Computed values

Experiment gives Si3N4 (P63/m) a shear modulus of 123 GPa (β) and a Young's modulus of 320 GPa (ceramic, 298 K, hot-pressed, density 3.12 g/cm3). With DFT-r2SCAN, we obtain for β-trisilicon tetranitride a shear modulus G of 131 GPa and a Young's modulus of 336 GPa.
With DFT-r2SCAN, we obtain for FeCo6 in C2/m, No. 12 a density ρ of 8.78 g/cm^3, a cohesive energy (E_coh) of 4.75 eV atom⁻¹ and a DOS at the Fermi level of 0.85 per eV per atom.
Calculations on LiFe2I6(10-1) in C2/c, No. 15 with DFT-r2SCAN yield a surface energy per unit area of 0.04 J/m².
Calculations on LaMgAg in P-62m, No. 189 with revTPSS yield a net spin moment of 0.00 Bohr magnetons per atom.
Calculations on MnGe2Se4 in R-3m with r2SCAN+DMFT at 600 K yield a smaller of the magnetic-ion shares of the valence and conduction band edge states in DMFT, taken as 0 when no gap exists or a wide band sets it of 0.00 %.
With AFQMC on cohesion (with the RPA's size correction), we obtain for AgAsO2 in C2 an auxiliary-field QMC cohesive energy E_coh of 3.75 eV atom⁻¹ and a fraction of the cohesive energy due to electron correlation of 57 %.
With DFT-r2SCAN, we obtain for the (121) surface of Ag2BeSiS4 in I-4 a surface energy per unit area of 0.54 J/m².
With r2SCAN+U, we obtain for CuMn2O6 in P-31m, No. 162 a heat of formation of -1.25 eV atom⁻¹.